Computed values

According to LAK on r2SCAN geometries, an In atom (bonded to 6 O; 3.80 Å from the defect) at interstitial H (charge -1; as H on metal; nearest metals Zn at 1.6 Å, Zn at 1.7 Å, In at 2.9 Å, In at 3.3 Å and Zn at 3.6 Å) in amorphous In-Zn oxide (In:Zn = 2:1) (remark: such values missed their lab check, which had only other elements; a learned potential made the glass; usually not the lowest form at this charge; includes a lasting rearrangement of the glass) has a ¹¹⁵In nuclear quadrupole coupling constant (C_Q) of 221 MHz.
According to HSE06 on r2SCAN geometries, an In atom (bonded to 6 O; 3.64 Å from the defect) at an O vacancy holding two H (charge 0; as two H on metals; the missing O was bonded to 2 In and 2 Ga; nearest metals Ga at 2.0 Å, Ga at 2.0 Å, In at 2.6 Å, In at 2.6 Å and Ga at 3.5 Å) in amorphous indium-gallium oxide (2:1 In:Ga) (remark: such values missed their lab check, which had only other elements; a learned potential made the glass) has a ¹¹⁵In nuclear quadrupole coupling constant (C_Q) of 176 MHz.